Computed values

| compound | case | method | remark | result |
|---|---|---|---|---|
| α-cristobalite SiO2(101) with 4.9 Q3 silanols (single Si-OH) per nm² | reaction Ga-O-H* + Hf(NMe2)4 → Ga-O-Hf(NMe2)3* + HNMe2 (next cycle's ligand exchange; following O-H* + GaMe3 → O-GaMe2* + CH4 and then O-GaMe2* + H2O → O-GaMe(OH)* + CH4 and then O-GaMe(OH)* + H2O → O-Ga(OH)2* + CH4; the grafted Ga is bonded to one O and one OH of the surface), cell cross-section 1.63 nm² parallel to the surface | HSE06-D3(BJ)//r²SCAN+rVV10 | r2SCAN+rVV10 missed its lab check on barriers; a barrierless path may exist; a lower path may exist; other bonds change too | ΔE‡ (from the start of the path) 0.46 eV; transition-state energy relative to the separated reactants -1.65 eV; barrier for the back reaction of the adsorbed products 1.31 eV; overall activation energy, largest rise from any state to a later one, with desorption included 1.65 eV |
| clean Ge(111)-2×2 with adatoms | reaction AsH3(g) → AsH2* + H* (dissociative adsorption; AsH2 goes to the Ge adatom and H to the Ge rest atom) at an adatom and the nearest rest atom (bare Ge and bare Ge), 1.66 nm² cell | r²SCAN+rVV10 | this method missed its lab check on barriers | surface reaction barrier from the adsorbed reactant, E_act 0.35 eV; transition-state energy relative to the separated reactants 0.06 eV; reverse barrier 1.20 eV; energetic span of the reaction path (largest rise from any state to a later one) 0.35 eV |
| H-terminated Si(110) (one H per top-layer Si atom) | reaction Si-H* + MoO2Cl2 → Si-(MoO2Cl2·H)*, cell footprint 1.25 nm² | r²SCAN+rVV10 | this method missed its lab check on barriers | ETS − EIS, with the adsorbed state as initial state (IS) 0.82 eV; transition-state energy relative to the separated reactants 0.47 eV |
| clean Si(001)-(2×1) with a subsurface Sb atom under the reaction site | reaction GeH4(g) → GeH3* + H* (dissociative adsorption) at the two atoms of one dimer (bare Si and bare Si), cell cross-section 2.36 nm² parallel to the surface | RPBE//r²SCAN+rVV10 | r2SCAN+rVV10 missed its lab check on barriers; a barrierless path may exist | surface reaction barrier from the adsorbed reactant, E_act 0.41 eV; transition-state energy relative to the separated reactants 0.39 eV; reverse barrier 2.00 eV |
| NH2/NH-terminated amorphous Si3N4 (4.3 NH2/nm², 4.3 NH/nm²) | reaction NH2* + MeSH → SMe* + NH3 (MeSH = methanethiol), cell footprint 1.16 nm² | optB88-vdW//r²SCAN+rVV10 | r2SCAN+rVV10 missed its lab check on barriers; its edge-sharing tetrahedra may be unusually reactive; one patch of a glass that a learned potential made; the slab has a lower form | ETS − EIS, with the adsorbed state as initial state (IS) 1.09 eV; transition-state energy relative to the separated reactants 0.42 eV |
| amorphous HfO2 with 6.7 OH per nm² | reaction O-H* + SiMe3(NMe2) → O-SiMe3* + HNMe2 (SiMe3(NMe2) = (dimethylamino)trimethylsilane), 1.19 nm² cell | rev-vdW-DF2//r²SCAN+rVV10 | r2SCAN+rVV10 missed its lab check on barriers; one patch of a glass that a learned potential made | ETS − EIS, with the adsorbed state as initial state (IS) 0.59 eV; transition-state energy relative to the separated reactants -0.29 eV |
| bare Ru(0001) slab | reaction C6H13S* → C6H12 + SH* at a full inhibitor layer of hexanethiol (bound by HexSH → C6H13S* + ½ H2; 5.7 per nm²), cell footprint 1.57 nm² | optB88-vdW//r²SCAN+rVV10 | r2SCAN+rVV10 missed its lab check on layers' densities and losses; a lower path may exist | ΔE‡ 1.65 eV |
| Cu (111) surface, no adsorbates | etch step HF(g) → F (on 3 Cu) + H (on 3 Cu) (HF breaking its H-F bond), simulation cell with a 0.88 nm² cross-section parallel to the surface | RPBE//r²SCAN+rVV10 | not checked against measurements | forward activation barrier starting from the adsorbed reactant 1.12 eV; transition-state energy relative to the separated reactants 1.13 eV; reverse barrier 0.91 eV |
| Mo(110) with 0.9 O/nm² on the terrace | etch step *MoO + *O → MoO2(g) (the Mo is an adatom, and takes O from the terrace), simulation cell with a 1.12 nm² cross-section parallel to the surface | RPBE//r²SCAN+rVV10 | not checked against measurements; a higher saddle may lie on the way; its electronic state is in doubt; other bonds change too | E_act 0.50 eV; ETS − E_products(ads) 0.41 eV |
| a-Hf2Si2O5N2 | reaction Si-O + H2O → Si-OH + H-O of one molecule with one Si-O bond, for the bond with the lowest-lying transition state identified | rev-vdW-DF2 on r²SCAN+rVV10 geometries | barely checked against measurements; a learned potential made the glass; probably about 0.2 eV too low, to judge by coupled cluster on molecules; the search is unsure in glasses with a metal; the attacked bond doesn't fully break; includes the molecule's move from another atom, where it may react more easily | Ea (from the molecule's lowest state next to the bond) 0.68 eV |
| bare Co(0001) | reaction Ru(EtCp)2 → Ru(EtCp)* + EtCp* (Ru(EtCp)2 = bis(ethylcyclopentadienyl)ruthenium), 0.84 nm² cell | rev-vdW-DF2//r²SCAN+rVV10 | r2SCAN+rVV10 missed its lab check on barriers; a higher saddle may lie on the way; a lower, reacted state exists; crowded by its periodic images | ETS − EIS, with the adsorbed state as initial state (IS) 0.64 eV |
| amorphous TiO2 surface bearing 4.1 OH groups per nm² | reaction C5H13O2Si* + H* → C3H8 + C2H6O2Si* at a full inhibitor layer of trimethoxy(propyl)silane (bound by Si(nPr)(OMe)3 + H* → SiC5H13O2* + CH4O; 2.0 per nm²), cell footprint 1.46 nm² | HSE06-D3(BJ)//r²SCAN+rVV10 | r2SCAN+rVV10 missed its lab check on layers' densities and losses; a higher saddle may lie on the way; one patch of a glass that a learned potential made; other bonds change too | ΔE‡ 2.08 eV |
| Si40O40N18C10H14 model of amorphous SiOCN with 11 at.% hydrogen | reaction Si-O + NH3 → Si-NH2 + H-O of one molecule with one Si-O bond, at one 1.68 Å bond picked for a low transition state, with the attacked Si bonded to 2 O, 1 N and 1 C, and the leaving O to 2 Si at an angle of 153° to the bond | rev-vdW-DF2 on r²SCAN+rVV10 geometries | barely checked against measurements; the glass is a bond-switching model; other bonds change too; probably about 0.2 eV too low, to judge by coupled cluster on molecules; the highest of 2 saddles; includes the molecule's move from another atom, where it may react more easily | Ea (from the molecule's lowest state next to the bond) 0.93 eV |
| amorphous AlOF | ligand transfer F* + SiCl4 → Cl* + SiFCl3, which hands Cl to a top Al atom (originally bonded to 4 F and 2 O), simulation cell with a 1.39 nm² cross-section parallel to the surface | RPBE//r²SCAN+rVV10 | r2SCAN+rVV10 missed its lab check on barriers; a lower path may exist; one site of one small amorphous model; the starting site has a lower form | forward activation barrier starting from the adsorbed reactant 1.53 eV; transition-state energy relative to the separated reactants 1.87 eV; ETS − E_products(ads) 1.68 eV; overall energy barrier, desorption included (largest energy rise from any state to any later state) 1.87 eV |
| adsorbate-free Si(001)-2×1 with one Ge atom on the nearest crystallographically similar top site not bonded to the site | reaction SiH4(g) → SiH3* + H* (dissociative adsorption) at the two atoms of one dimer (bare Si and bare Si), cell cross-section 2.36 nm² parallel to the surface | r²SCAN+rVV10 | this method missed its lab check on barriers | surface reaction barrier from the adsorbed reactant, E_act 0.26 eV; transition-state energy relative to the separated reactants -0.16 eV; reverse barrier 2.08 eV; energetic span of the reaction path (largest rise from any state to a later one) 0.26 eV |
| hydroxylated hexagonal La2O3(0001) (10.0 OH nm⁻²) | reaction O-H* + AlMe2Cl → O-AlMeCl* + CH4 (first ligand exchange), cell cross-section 1.20 nm² parallel to the surface | rev-vdW-DF2//r²SCAN+rVV10 | r2SCAN+rVV10 missed its lab check on barriers; a higher saddle may lie on the way; a lower path may exist | surface reaction barrier from the adsorbed reactant, E_act 0.91 eV; transition-state energy relative to the separated reactants -1.60 eV; barrier for the back reaction of the adsorbed products 2.01 eV |
| bare W(110) | reaction HBpin → C6H12BO2* + H* (by C-H scission; HBpin = pinacolborane), 1.13 nm² cell | rev-vdW-DF2//r²SCAN+rVV10 | r2SCAN+rVV10 missed its lab check on barriers | ETS − EIS, with the adsorbed state as initial state (IS) 0.59 eV; transition-state energy relative to the separated reactants -1.26 eV |
| pristine TiN(100) | reaction C6H6N* + H2O → aniline + OH* at a full inhibitor layer of aniline (bound by aniline → C6H6N* + ½ H2; 4.5 per nm²), cell footprint 1.78 nm² | RPBE//r²SCAN+rVV10 | r2SCAN+rVV10 missed its lab check on layers' densities and losses | ETS − EIS, with the adsorbed state as initial state (IS) 0.14 eV; transition-state energy relative to the separated reactants -0.15 eV; ΔE_rxn (separated reactants → adsorbed products) -0.46 eV; ΔE, separated reactants → separated products -0.41 eV; overall reaction energy, separated reactants to separated products (annealed surface) -0.32 eV; energy required to desorb the gaseous product 0.05 eV |
| hydrogenated a-SiCN containing 39 atom % H (Si36N22C28H54 supercell) | reaction Si-N + HBr → Si-Br + H-N of one molecule with one Si-N bond, for the bond with the lowest-lying transition state identified | r²SCAN on r²SCAN+rVV10 geometries | barely checked against measurements; the glass is a bond-switching model; probably about 0.2 eV too low, to judge by coupled cluster on molecules | Ea (from the molecule's lowest state next to the bond) 0.33 eV |
| otherwise H-covered GaN(0001) | reaction GaCl3(g) + NH2* → NH(GaCl2)* + HCl(g) (exchange with a surface group; the two bonds swap partners) at a surface Ga atom, H on three top atoms in four, a neighbouring Ga bears H, 1.05 nm² cell | r²SCAN+rVV10 | not checked against measurements; the surface rearranged as it relaxed | surface reaction barrier from the adsorbed reactant, E_act 1.75 eV; transition-state energy relative to the separated reactants -0.75 eV; barrier for the back reaction of the adsorbed products 0.03 eV; overall activation energy, largest rise from any state to a later one, with desorption included 2.08 eV |
| hydrogenated amorphous Si network (H12Si108) in which 10% of the atoms are H | reaction Si-Si + H2O → Si-OH + H-Si of one molecule with one Si-Si bond, reaction at one typical bond 2.37 Å long, with 4 Si around the attacked silicon and 4 Si around the outgoing one, whose remaining bonds lie 90°, 96° and 116° from the reacting bond | r²SCAN on r²SCAN+rVV10 geometries | barely checked against measurements; a learned potential made the glass; probably about 0.2 eV too low, to judge by coupled cluster on molecules; the highest of 2 saddles; a higher saddle may lie on the way | Ea (from the molecule's lowest state next to the bond) 1.26 eV |
| uncovered Rh(111) surface | reaction H2O → OH* + H* (dissociative adsorption), cell cross-section 0.99 nm² parallel to the surface | rev-vdW-DF2//r²SCAN+rVV10 | r2SCAN+rVV10 missed its lab check on barriers; its electronic state is in doubt; r2SCAN+rVV10's magnetism here may be an artefact | surface reaction barrier from the adsorbed reactant, E_act 0.93 eV; transition-state energy relative to the separated reactants 0.43 eV; reverse barrier 0.90 eV |
| otherwise H-covered 4H-SiC(000-1) with bilayer steps | reaction CH3* + H* → CH4(g) (recombinative desorption) at an atom of a step's edge and a top atom bonded to it (Si-CH3 and C-H), 2.62 nm² cell | RPBE//r²SCAN+rVV10 | r2SCAN+rVV10 missed its lab check on barriers | E_act 3.25 eV; barrier for the back reaction of the adsorbed products 1.30 eV |